{"formula": "Mn₂TiO₅", "sg": "Cmc2₁, #36", "xc": "r2SCAN+U", "net magnetic moment μ [μB per atom]": 1.00}
{"formula": "La₂O₂(SO₄)", "sg": "C2/c, #15", "expt.": "band gap 5.3 eV (monoclinic)", "xc": "PBE0", "calculated bandgap [eV]": 7.63}
{"formula": "3R-TaSe₂", "xc": "optB86b-vdW", "ionisation energy of a free-standing layer [eV]": 5.53, "vacuum level difference across the freestanding monolayer [eV]": 0.00, "calculated bandgap difference ΔE_g (isolated layer minus bulk crystal) [eV]": 0.00, "net magnetic moment per unit area of a freestanding monolayer [μB per nm²]": 0, "area-normalized exfoliation energy [meV Å⁻²]": 26.7}
{"formula": "Co₂₁Ir₂B₆", "sg": "Fm3̄m, #225", "xc": "DFT (r2SCAN)", "remark": "the magnetic order is undecided", "maximum on-site magnetic moment [Bohr magnetons]": 2.08, "volume magnetization μ_0M [T]": 1.31, "magnitude of the spin polarisation of the Fermi-level density of states [%]": 48}
{"formula": "Ba3GaSnH5", "sg": "R3m", "xc": "DFT (r2SCAN)", "heat of formation [eV per atom]": -0.60}
{"formula": "LiZr₂N₃", "sg": "Immm, #71", "xc": "DFT (r2SCAN)", "net magnetic moment μ [μB per atom]": 0.00}
{"formula": "NaCu₂InI₆", "sg": "Cm, #8", "xc": "hybrid DFT (HSE06)", "calculated bandgap [eV]": 0.41}
{"formula": "TmAg2In", "sg": "Fm-3m", "xc": "DFT (r2SCAN)", "remark": "4f moments left out", "net magnetic moment μ [μB per atom]": 0.00}